Calculated properties

Formula; Case; Theory; Remark; Result
5-atom Mn cluster on bare C54-TiSi2(001); most stable flat-lying geometry; r2SCAN+rVV10; "the thin slab distorts; the surface is metastable, as it has a lower form"; "shortest Mn-Mn distance within the cluster 2.74 Å; shortest distance to a surface Si atom 2.41 Å; net Bader charge on the cluster 0.58 e; net Hirshfeld spin moment on the cluster 19.9 μB; adhesion energy against the free cluster frozen in this shape (positive if bound) 11.17 eV"
adsorbed Mn cluster of size n = 5 on Al(111); most stable flat-lying geometry; r2SCAN+rVV10; -; "shortest Mn-Mn distance within the cluster 2.61 Å; shortest distance to a surface Al atom 2.53 Å; net Hirshfeld spin moment on the cluster 12.9 μB; adhesion energy against the free cluster frozen in this shape (positive if bound) 8.68 eV"
a 6-atom Mn cluster on Ti(0001); lowest heaped or upright form; PBEsol; "includes a change of the slab's own moment; the program warned about an electronic state; the slab's magnetism may be an artefact; its magnetic state differs between methods"; "shortest Mn-Mn distance within the cluster 2.42 Å; shortest distance to a surface Ti atom 2.26 Å; net Hirshfeld spin moment on the cluster 15.2 μB; adhesion energy against the free cluster frozen in this shape (positive if bound) 13.85 eV"